## InScNBi in P3m1
DFT-PBE results
unit cell dimension a: 3.588 Å
cell length c: 8.171 Å
density ρ: 6.978 g cm⁻³
average nearest-neighbor distance: 2.302 Å
smallest interatomic separation: 2.006 Å

## trigonal HfTaNbC₃ in P3m1, trigonal, Na dopant on a Hf site, sublattice concentration 1/4
DFT-PBE results
unit cell dimension a: 3.201 Å
cell length c: 7.889 Å
mean dopant–neighbour distance over the 6 closest atoms: 2.376 Å
change in average atomic volume: 0.281 %

## cubic AlP
DFT-PBE results
unit cell dimension a: 5.512 Å
density ρ: 2.299 g cm⁻³
average nearest-neighbor distance: 2.387 Å
mean bond length at the Al site for 4-fold coordination: 2.387 Å
observed: a = 5.451 Å (cubic), density 2.4 g/cm³ (cubic, 300 K)

## hexagonal HfMoN₂ in P6̄m2, hexagonal
DFT-PBEsol results
unit cell dimension a: 2.976 Å
cell length c: 5.498 Å